With r2SCAN+rVV10, we obtain for MgCp2 adsorbed on bare W(110) (molecular adsorption, coverage 0.88 nm⁻²) (remark: partly dissociated, with a bond stretched by over 18%) a shortest interfacial Mg-W bond, adsorbate Mg to substrate W of 2.69 Å, a shortest interfacial C-W bond, adsorbate C to substrate W of 2.18 Å, a shortest interfacial H-W bond, adsorbate H to substrate W of 1.94 Å, a largest change in Mg-C bond length on adsorption of 1.134 Å, a largest change in C-H bond length on adsorption of 0.106 Å and a largest adsorption-induced change in C-C bond length of 0.092 Å.